Simulation summary

According to DFT (PBEsol), Pb6 S1 Se1 Te4 in C2/m, No. 12 has a polycrystalline shear wave velocity of 1.836 km/s and a Debye temperature (elastic) of 193.1 K. At the DFT (PBEsol) level, C (carbon) in Fd-3m, No. 227 (+3% biaxial strain in the (110) plane) shows an ε(0) of 6. In the lab, unstrained C (cubic, Fd-3m) shows a static permittivity of 5.7. At the DFT (r2SCAN) level, SrAuO2 in C2/m shows a cell volume per atom of 16 Å³/atom. At the RPA@r2SCAN level, Al1 Cu1 Ti1 Zn1 in Pmmm, No. 47 shows a formation energy per atom of -0.2 eV per atom. According to rVV10, Mo1 Se3 Te1 Zr1 in P3m1, No. 156 has a cell volume per atom of 25 Å³/atom. At the PET-OMat-S+D3(BJ) (machine-learned potential) level, Sb4Se3 in R-3m (at 3 GPa) shows a cell volume per atom of 26 Å³/atom. According to RPA@r2SCAN, Ge1 Hg1 In2 Sr1 in I4mm, No. 107 has a formation energy per atom of -0.3 eV per atom. According to hybrid DFT (HSE06), Mg2AuCu in Fm-3m (remark: doubtful: it includes the strain energy of another functional's geometry) has a formation energy per atom of -0.4 eV per atom.